DFT results

[DFT (r2SCAN)] Co2Ag2CuRu (space group C2/m): mean bond length at the Cu site for 11-fold coordination = 2.664 angstrom, mean bond length at the Ru site for 11-fold coordination = 2.705 angstrom
[DFT (r2SCAN)] Co4Ag4Cu3Ru (space group No. 8): mean bond length at the Cu site for 11-fold coordination = 2.638 angstrom, mean bond length at the Ru site for 11-fold coordination = 2.679 angstrom